Computed values

When BaCdOSe [P6_3mc, no. 186] is calculated with DFT (r2SCAN), the electron effective mass m* is 0.22 m0. We ran DFT (PBEsol) on BaHfAs2O8 [C2/m] (remark: doubtful) and found that its electron effective mass m* is 0.50 m0. We ran DFT (r2SCAN) on Rb4ClBr3 [Pm-3m] and found that its electron effective mass m* is 0.40 m0. When BaMgAu2V2O8 [P-3, no. 147] is calculated with DFT (PBEsol), the electron effective mass m* is 0.82 m0. We ran HSE12s on ordered Mg0.25Cd0.75S0.5Te0.5 [P3m1, no. 156] and found that its electron effective mass m* is 0.17 m0. When Ga4PAs2Sb [P-4m2] is calculated with DFT (LDA), the electron effective mass m* is 0.03 m0. We ran DFT (r2SCAN) on CdMnTe2 [Pmm2, no. 25] (remark: not the ground state; doubtful) and found that its electron effective mass m* is 2.06 m0. We ran r²SCAN+D3(BJ)-ATM on Ca2VI6 [P-31m, no. 162] (remark: doubtful) and found that its electron effective mass m* is 2.65 m0. We ran hybrid DFT (HSE06) on MgSeO4 [Pmn21] and found that its electron effective mass m* is 0.48 m0. When RbCsCd2As2 [P-3m1] is calculated with hybrid DFT (HSE06), the electron effective mass m* is 0.04 m0. When K2CdBr4 [C2/m] is calculated with DFT (PBEsol), the electron effective mass m* is 0.32 m0. We ran PBEsol+D3(BJ) on MgCd3Zn3S7 [R3m] and found that its electron effective mass m* is 0.16 m0. We ran DFT (PBEsol) on zinc metasilicate [R32, no. 155] and found that its electron effective mass m* is 0.32 m0. We ran DFT (PBEsol) on Rb3TaSe2Po2 [Fmm2, no. 42] and found that its electron effective mass m* is 0.90 m0. When CsBe4P2As [P4/mmm, no. 123] is calculated with DFT (PBEsol) (remark: doubtful: the gap is so narrow that the bands may be inverted), the electron effective mass m* is 0.34 m0. When Ga2AlPAs2 [Cm, no. 8] is calculated with MS-PBEl (remark: doubtful), the electron effective mass m* is 0.22 m0.